Calculated properties

Al4Ba6La2O15 (No. 9) by DD-RSH-CAM with spin-orbit coupling => calculated band gap 6.81 eV